Computed values

DFT-PBEsol run on ordered Ge0.8Si0.2 (C2/m), (001) slab, 16.5 Å film with H-terminated surfaces finished: ionization energy = 4.6 eV